Compound & Symmetry & Functional & Effective mass of electrons [m_0] \\
\hline
Ga2PBr & R3m & LDA & 0.36 \\